Simulation summary

With r2SCAN+rVV10, we obtain for the B1 MgO (100)/anti-K2NiF4-type Ca4P2O (001) interface, lattice match 2 a separation work of 0.673 J m⁻², a smallest cross-interface atomic separation of 2.40 Å and a potential step due to the interface dipole of -0.439 eV. Calculations on F-43m BP(110) on Fd-3m La2Zr2O7(110) with r2SCAN+rVV10 yield a separation work of 0.707 J m⁻², a smallest cross-interface atomic separation of 1.42 Å and a potential step due to the interface dipole of 1.64 eV.